Ba₂CoFeO₆ [I4/mmm, no. 139] by r2SCAN+U => net moment 0.74 μB/atom
MnB₂O₄ [C222, no. 21] by r2SCAN+U => net moment 0.00 μB/atom
Co2RuO4 [Imma] by r2SCAN (remark: the magnetic order is undecided) => net moment 0.00 μB/atom
La2AlGe2 [Amm2] by r2SCAN (remark: the magnetic order is undecided) => net moment 0.11 μB/atom
RbKTiSe₃ [Cmcm, no. 63] by r2SCAN+rVV10 => net moment 0.00 μB/atom
CdCr₂O₇ [R-3c, no. 167] by r2SCAN+U => net moment 0.00 μB/atom
Na2SrP4O12 [C2] by HSE06 => net moment 0.00 μB/atom
ScAg₄ [I4/m, no. 87] by PBE => net moment 0.00 μB/atom